According to hybrid DFT (HSE06), the tetragonal MoNb₂ (1 0 0) surface in No. 139 (8.0 Å film) (remark: doubtful: it includes the strain energy of another functional's geometry) has a surface energy γ of 2.98 J m⁻².
According to DFT (r2SCAN), the (311) surface of Ag in Fm-3m (8.6 Å film) has a surface energy γ of 1.09 J m⁻². When Ag (Fm-3m) is measured, the mean surface energy is 1.14 J/m².
According to PET-OMat-S (machine-learned potential), the (100) surface of IrRhCo2 in I-4m2 (3.6 Å film) has a surface energy γ of 2.44 J m⁻².
According to PET-OMAD-S (machine-learned potential), the tetragonal Rh₃YP (1 0 0) surface in No. 107 (3.9 Å film) has a surface energy γ of 1.75 J m⁻².
At the DFT (PBEsol) level, the rhombohedral ZnCo₃ (112̄0) surface in No. 166 (3.8 Å film) shows a surface energy γ of 2.40 J m⁻².
At the DFT (r2SCAN) level, the vacancy-ordered double perovskite cesium zirconium chloride (1 1 0) surface (14.6 Å film) shows a surface energy γ of 0.11 J m⁻².
At the DFT (PBEsol) level, the orthorhombic CuIr₂Sr₂Si₃ (0 1 0) surface in No. 38 (10.5 Å film) shows a surface energy γ of 1.38 J m⁻².
According to DFT (PBEsol), the CsCl-type RhSm (1 1 0) surface (7.2 Å film) has a surface energy γ of 1.07 J m⁻².
According to hybrid DFT (HSE06), the monoclinic Pt₆Y₂Si (1 1 0) surface in No. 12 (9.5 Å film) (remark: doubtful: it includes the strain energy of another functional's geometry) has a surface energy γ of 1.86 J m⁻².
According to MS1, the (1 0 0) face of tetragonal Ni₂Si (dinickel silicide) in No. 129 (11.9 Å film) (remark: doubtful: it includes the strain energy of another functional's geometry) has a surface energy γ of 2.07 J m⁻².
At the DFT (LDA) level, the orthorhombic Ti₅C₄O (0 0 1) surface in No. 71 (15.2 Å film) (remark: doubtful: it includes the strain energy of another functional's geometry) shows a surface energy γ of 3.89 J m⁻².
According to DFT (PBEsol), the cubic CoRhMgSi (1 1 0) surface in No. 216 (8.2 Å film) has a surface energy γ of 1.63 J m⁻².
At the N12 level, the tetragonal Nb₂Ti₂CN₃ (1 1 0) surface in No. 99 (4.3 Å film) (remark: doubtful: it includes the strain energy of another functional's geometry) shows a surface energy γ of 1.46 J m⁻².
According to DFT (r2SCAN), the monoclinic CuP₄ (0 1 0) surface in No. 14 (7.3 Å film) has a surface energy γ of 0.68 J m⁻².
According to N12, the cubic InNiPdY (1 1 0) surface in No. 216 (4.6 Å film) (remark: doubtful: it includes the strain energy of another functional's geometry) has a surface energy γ of 1.10 J m⁻².
At the HSEsol level, the (311) surface of CaF2 in Fm-3m (4.9 Å film) (remark: doubtful: it includes the strain energy of another functional's geometry) shows a surface energy γ of 1.05 J m⁻². Measurements on CaF2 (Fm-3m) find a surface energy of 0.45 J/m² (298 K).
At the hybrid DFT (HSE06) level, the tetragonal AgPdCaSi₂ (1 0 0) surface in No. 119 (10.5 Å film) (remark: doubtful: it includes the strain energy of another functional's geometry) shows a surface energy γ of 1.12 J m⁻².
According to DFT (r2SCAN), the (010) surface of MgPt2Si2 in C2/m (10.3 Å film) has a surface energy γ of 2.07 J m⁻².
According to DFT (PBEsol), the orthorhombic Cu₂ScSi (0 0 1) surface in No. 63 (6.3 Å film) has a surface energy γ of 1.96 J m⁻².
At the DFT (r2SCAN) level, the monoclinic Ba₄TeI₄ (0 1 0) surface in No. 12 (4.9 Å film) shows a surface energy γ of 0.32 J m⁻².
At the DFT (PBEsol) level, the (11-20) surface of In2Al2P3As in P3m1 (4.0 Å film) shows a surface energy γ of 0.61 J m⁻².
According to BLYP, the orthorhombic AlGa₂Ru₃ (0 1 0) surface in No. 65 (12.7 Å film) (remark: doubtful: it includes the strain energy of another functional's geometry) has a surface energy γ of 1.03 J m⁻².
According to hybrid DFT (HSE06), the anticotunnite magnesium silicide (0 1 0) surface (10.4 Å film) (remark: doubtful: it includes the strain energy of another functional's geometry) has a surface energy γ of 0.98 J m⁻².
At the HSE12s level, the orthorhombic TaSi₂C₃ (0 1 0) surface in No. 36 (8.5 Å film) (remark: doubtful: it includes the strain energy of another functional's geometry) shows a surface energy γ of 2.39 J m⁻².
According to hybrid DFT (HSE06), the double perovskite OsScCa₂O₆ (0 1 0) surface (8.4 Å film) (remark: not the ground state) has a surface energy γ of 1.51 J m⁻².
At the PET-OMat-S (machine-learned potential) level, the cubic AlCoTaLi (1 1 0) surface in No. 216 (4.2 Å film) shows a surface energy γ of 1.83 J m⁻².
At the DFT (PBEsol) level, the (100) surface of TiAl5 in Cmmm (7.9 Å film) shows a surface energy γ of 1.45 J m⁻².
At the DFT (PBEsol) level, the orthorhombic PdTiSi (1 1 0) surface in No. 62 (9.7 Å film) shows a surface energy γ of 2.37 J m⁻².
According to r2SCAN+D3(BJ), the monoclinic Cu₂Y₂O₅ (1 0 0) surface in No. 12 (11.5 Å film) has a surface energy γ of 1.00 J m⁻².
At the SevenNet-l3i5 (machine-learned potential) level, the (100) surface of Ba2Cu4Zn5 in C2/m (10.2 Å film) shows a surface energy γ of 0.77 J m⁻².
According to hybrid DFT (HSE06), the hexagonal TiHfSi (101̄0) surface in No. 189 (6.0 Å film) (remark: doubtful: it includes the strain energy of another functional's geometry) has a surface energy γ of 2.65 J m⁻².
At the DFT (LDA) level, the tetragonal Zn₃BeS₄ (1 0 0) surface in No. 121 (5.2 Å film) (remark: doubtful: it includes the strain energy of another functional's geometry) shows a surface energy γ of 1.68 J m⁻².